DFT results

Crystal; Symmetry; Method; Remark; N K-edge first-peak energy with a full core hole [eV]; First inflection point of the N K-edge with a full core hole [eV]; N K-edge XANES main peak position with a full core hole [eV]
K2N2Cl; C2/m; r2SCAN, with a whole hole; may be 1 to 2 eV off in a magnet with no gap; 399.15; 398.7; 399.2